Calculated properties

Compound & System & Method & Remark & Reaction energy at infinite separation of the adsorbed species [eV] \\
\hline
the reaction CuI* + H* → Cu* + HI* on Al/Cu-terminated θ-CuAl2(101) & - & rev-vdW-DF2 & this method puts whole depositions too far uphill & 1.58 \\
Hf(NH2)F2(ad) → Hf(HF)(NH)F(ad) on HfN(100) (Hf/N-terminated) & - & rev-vdW-DF2 & this method puts whole depositions too far uphill & 2.04 \\
decomposition of adsorbed CH3CO to adsorbed CH3 and adsorbed CO on the Rh(100) surface & - & optB88-vdW//rev-vdW-DF2 & not checked against measurements & -0.16 \\
splitting of surface-bound Co(CH2CHCH2)(CO)3 into surface-bound Co(CH2CHCH)(CO)3 and H on the Co/Si-terminated (100) face of CoSi already carrying 14.1 adsorbed silicon atoms per square nanometer & in-plane cell area 1.56 nm² & RPBE//rev-vdW-DF2 & this method puts whole depositions too far uphill; the surface itself rearranges; an adsorbed state may be short-lived & 0.04 \\